DFT results

Q: What does HSE06 + one-dimensional multiphonon theory give for Ga-site Re in CuAu-I ordered InGaAs<sub>2</sub> [P-4m2] (net spin 1 μB at charge +1 and 0 μB at charge 0) (remark: other routes probably dominate; such values missed their lab check badly, and real capture can be far faster)?
A: The direct multiphonon-emission cross section for valence-band hole capture at 150 K, q = 0 is 1.6e-23 cm², the direct multiphonon-emission cross section for valence-band hole capture at 450 K, q = 0 is 3.3e-21 cm², the hole capture coefficient C<sub>p</sub> at 300 K by direct multiphonon capture, initial charge state 0 is 6.5e-15 cm³/s and the activation energy of the hole capture cross section near 300 K for charge state 0 is 0.14 eV.